Q: What does LDA give for RuCo4Ni (Amm2, No. 38)?
A: The average DOS within approximately ±0.2 eV of the Fermi level is 1.284 states/eV per atom, the spin polarization near the Fermi level is -6.15 % and the max. atomic spin moment m_s is 1.589 Bohr magnetons.